Q: What does rev-vdW-DF2 give for WMo2Cr3B6 [C2, #5]?
A: The average DOS within approximately ±0.4 eV of the Fermi level is 0.617 states/eV per atom.

Task: estimate the TM result for A15 Mo3Ge.
Answer: average DOS within approximately ±0.4 eV of the Fermi level 0.491 states/eV per atom

Q: What does HSE06 give for AlTi2N [R3m, #160]?
A: The average DOS within approximately ±0.4 eV of the Fermi level is 0.333 states/eV per atom.

Q: What does rVV10 give for Ca2N2H [C2/c, #15]?
A: The average DOS within approximately ±0.4 eV of the Fermi level is 0.368 states/eV per atom.

Q: What does LDA give for Ga3TiPt4Ge4 [P-43m, #215]?
A: The average DOS within approximately ±0.4 eV of the Fermi level is 0.376 states/eV per atom.

Task: estimate the PBEsol result for MoW4 [P-1, #2].
Answer: average DOS within approximately ±0.4 eV of the Fermi level 0.520 states/eV per atom

Task: estimate the HSE06 result for Bi3Ru2Co4Mn3 [Imm2, #44].
Answer: average DOS within approximately ±0.4 eV of the Fermi level 0.410 states/eV per atom, spin polarisation in the vicinity of the Fermi level 3.92 %, maximum atom-resolved spin moment 4.168 μB and MnRu2Bi–MnCo2Bi mixing energy (Fm-3m endmembers as reference) -12.85 meV per atom

Task: estimate the r2SCAN+D3(BJ)-ATM result for Zn2PdTa2Zr [I4mm, #107].
Answer: average DOS within approximately ±0.4 eV of the Fermi level 0.780 states/eV per atom

Q: What does HSE06 give for NbMoCr2C2 [P4mm]?
A: The average DOS within approximately ±0.4 eV of the Fermi level is 0.497 states/eV per atom.

Q: What does rSCAN give for Cd2Pd [I4/mcm, #140] (at the lattice parameters of PdIn2)?
A: The average DOS within approximately ±0.4 eV of the Fermi level is 0.300 states/eV per atom.

Q: What does vdW-DF2 give for ZnHf [Pm-3m, #221]?
A: The average DOS within approximately ±0.4 eV of the Fermi level is 0.455 states/eV per atom.

Q: What does r2SCAN give for SnIn3Ag8 [Imm2, #44]?
A: The average DOS within approximately ±0.4 eV of the Fermi level is 0.265 states/eV per atom, the highest Γ-point phonon frequency of the simulation cell is 152.9 cm^-1 and the Ag2In–Ag2Sn mixing energy (Cmcm endmembers as reference) is -3.275 meV per atom.

Q: What does r2SCAN give for Ti5NbC6 [P-3m1, #164] (uniaxial strain ∥ [0001]: +1.5%)?
A: The average DOS within approximately ±0.4 eV of the Fermi level is 0.205 states/eV per atom, the energy difference ΔE with respect to the unstrained lattice is 3.497 meV per atom and the axial stress under uniaxial loading (tensile positive) is 7.128 GPa.

Task: estimate the WC result for Ag2Pd2Ni [P2/m].
Answer: average DOS within approximately ±0.4 eV of the Fermi level 0.930 states/eV per atom, spin polarisation in the vicinity of the Fermi level -37.01 % and maximum atom-resolved spin moment 0.649 μB

Task: estimate the rev-vdW-DF2 result for Cu3AsSe4 [I-42m].
Answer: average DOS within approximately ±0.4 eV of the Fermi level 0.384 states/eV per atom

Task: estimate the r2SCAN result for Sn4AgIr [P4/mmm, #123].
Answer: average DOS within approximately ±0.4 eV of the Fermi level 0.405 states/eV per atom and highest Γ-point phonon frequency of the simulation cell 163.6 cm^-1

Task: estimate the r2SCAN+rVV10 result for Rh3NiRu4P4 [P-43m, #215] (remark: doubtful).
Answer: average DOS within approximately ±0.4 eV of the Fermi level 0.693 states/eV per atom

Q: What does PBEsol give for C3GeSi10 [R3m, #160]?
A: The average DOS within approximately ±0.4 eV of the Fermi level is 0.200 states/eV per atom.

Task: estimate the PBEsol result for Fe3Zn [R-3m].
Answer: average DOS within approximately ±0.4 eV of the Fermi level 0.910 states/eV per atom, spin polarisation in the vicinity of the Fermi level -2.44 % and maximum atom-resolved spin moment 2.326 μB

Task: estimate the LDA result for NbTaC [Cm, #8].
Answer: average DOS within approximately ±0.4 eV of the Fermi level 0.446 states/eV per atom

Q: What does BEEF-vdW give for NiCu3Ru4P4 [P-43m, #215] (remark: doubtful)?
A: The average DOS within approximately ±0.4 eV of the Fermi level is 0.443 states/eV per atom.

Q: What does MS1 give for Hf2SnVSe8 [P3m1]?
A: The average DOS within approximately ±0.4 eV of the Fermi level is 0.220 states/eV per atom, the spin polarisation in the vicinity of the Fermi level is 57.43 % and the maximum atom-resolved spin moment is 1.614 μB.

Q: What does HISS give for Nb2VC3 [P4/mmm]?
A: The average DOS within approximately ±0.4 eV of the Fermi level is 0.349 states/eV per atom.

Task: estimate the revTPSS result for BiCo4In4Sb3 [P-43m, #215].
Answer: average DOS within approximately ±0.4 eV of the Fermi level 0.761 states/eV per atom

Q: What does rVV10 give for HfAlYN2 [C2/m, #12]?
A: The average DOS within approximately ±0.4 eV of the Fermi level is 0.426 states/eV per atom, the Voigt–Reuss–Hill shear modulus is 66.85 GPa, the E_Hill is 172.4 GPa, the highest Γ-point phonon frequency of the simulation cell is 517.9 cm^-1, the ν_H is 0.289 and the longitudinal wave speed c_L in a polycrystal is 5.501 km/s.

Task: estimate the rev-vdW-DF2 result for In3Ni3Rh3ScY2 [Imm2, #44].
Answer: average DOS within approximately ±0.4 eV of the Fermi level 0.662 states/eV per atom

Q: What does LAK give for Zr2As2TeSe [Imm2]?
A: The average DOS within approximately ±0.4 eV of the Fermi level is 0.190 states/eV per atom.

Task: estimate the PBEsol result for AlZnIr2 [I4/mmm, #139].
Answer: average DOS within approximately ±0.4 eV of the Fermi level 0.325 states/eV per atom and highest Γ-point phonon frequency of the simulation cell 332.4 cm^-1

Task: estimate the r2SCAN+SOC result for MoWSn2Se8 [P3m1, #156] (at the lattice parameters of Sn2WMoS8).
Answer: average DOS within approximately ±0.4 eV of the Fermi level 0.236 states/eV per atom

Q: What does BLYP give for ZnPtHf [P-62m, #189]?
A: The average DOS within approximately ±0.4 eV of the Fermi level is 0.592 states/eV per atom.

Task: estimate the r2SCAN result for NiRhHg4 [I4/mmm, #139].
Answer: average DOS within approximately ±0.4 eV of the Fermi level 0.411 states/eV per atom, Voigt–Reuss–Hill shear modulus 40.87 GPa, E_Hill 107.6 GPa, highest Γ-point phonon frequency of the simulation cell 207.7 cm^-1, ν_H 0.316 and longitudinal wave speed c_L in a polycrystal 3.421 km/s

Task: estimate the PBEsol result for In5AlN3As3 [P3m1].
Answer: average DOS within approximately ±0.4 eV of the Fermi level 0.114 states/eV per atom, Voigt–Reuss–Hill shear modulus 31.55 GPa, E_Hill 83.83 GPa, elastic constant C11 126.6 GPa, elastic constant C12 56.98 GPa and elastic constant C13 52.45 GPa